DFT-HSE06 predicts that C11b Cr2Al [I4/mmm] (uniaxial strain ∥ [100]: +1%) has a lowest optical phonon frequency at Γ (imaginary shown as negative) of 249.3 1/cm. r²SCAN+D4 predicts that H6 K1 Na4 Rb1 [C2/m] has a ΔE_f of -0.29 eV atom⁻¹. revTPSS gives Cu3 Li1 [Pmm2] (in the PdCu3 lattice) a mean density of states in a window of roughly ±0.2 eV centred on E_F of 0.314 states/eV per atom. DFT-PBEsol predicts that RhCo3Zn4 [P4/mmm] (on the lattice of RhPt3Zn4) has a total magnetic moment per atom of 0.33 μB/atom. DFT-PBEsol gives GaAlBN3 [Imm2] a ΔE_f of -0.89 eV atom⁻¹. SCAN0 gives ordered Si0.5Sn0.5 [Pmma] ((001) biaxial strain, ε = +3.6%) a calculated minimum direct band gap of 0.823 eV. DFT-HSE06 gives Cu4 La1 Y1 [F-43m] (in the LaYRu4 lattice) a mean density of states in a window of roughly ±0.2 eV centred on E_F of 0.790 states/eV per atom. DFT-HSE06 gives B1 Cu2 In1 Se2 Te2 [P1] a calculated minimum direct band gap of 1.568 eV.